First-principles data

When Sc2Pd3In [P-3m1] is calculated with r²SCAN, the intensity reflection coefficient at 450 nm is 30 %, the intensity reflection coefficient at 550 nm is 33 %, the intensity reflection coefficient at 633 nm is 54 % and the intensity reflection coefficient at 650 nm is 59 %.
When CaMg2Au4Ga [R-3m] is calculated with r²SCAN, the intensity reflection coefficient at 450 nm is 75 %, the intensity reflection coefficient at 550 nm is 68 %, the intensity reflection coefficient at 633 nm is 66 % and the intensity reflection coefficient at 650 nm is 67 %.